Cs2Ag2NpTe4 in C2/m | r2SCAN+rVV10 | net magnetic moment μ: 0.0 μB per atom